Simulation summary

We ran r2SCANh on Ag14BiIn7Ga6O28 in P-3, #147 and found that its magnetic moment is 0.00 μ_B/atom.
When Ag2Te2O7 in Imma is calculated with DFT (r2SCAN), the calculated density is 6.84 g/cm3, the signed distance to the hull of all other phases (positive above) is -1 meV per atom, the cohesive energy is 3.51 eV/atom and the density of states at the Fermi energy is 0.09 per eV per atom.
We ran DFT (r2SCAN) on the (0001) surface plane of BaTa2MoO6 in P-62m, #189 and found that its ionisation energy is 1.64 eV.
When the (101) surface of Cd3(BO3)2 in Pnnm is calculated with DFT (r2SCAN), the ionisation energy is 5.92 eV.
When the (20-21) surface plane of CoIr2 in P6_3/mmc, #194 is calculated with DFT (LDA), the surface energy per unit area is 3.04 J m⁻².
When Ba3NTe in P6_3/mmc, #194 is calculated with DFT (r2SCAN) (remark: the magnetic order is undecided), the maximum on-site magnetic moment is 0.02 μ_B, the μ_0M_s is 0.03 T and the Fermi-level spin polarization magnitude is 11 %.
We ran the study of adsorption in HSE06+D4 (starting from r2SCAN+rVV10's structures) on the (120) surface plane of K2VSbSe2S3 in Ama2, #40 and found that its ΔE_ads of H (HSE06-D4) is -0.19 eV.
When BiHf15Zr7Ge7O60 in Cm is calculated with DFT (r2SCAN), the ΔE_f is -3.22 eV/atom.